Simulation summary

Calculations on the polar dissociation of an isolated (SiF3)2O molecule to SiF3O⁻ and SiF3⁺ by electron impact (parent molecule: hexafluorodisiloxane) with CCSD(T)//ωB97X-D3(BJ) (remark: not checked against measurements) yield a thermodynamic threshold energy at 0 K of 11.14 eV.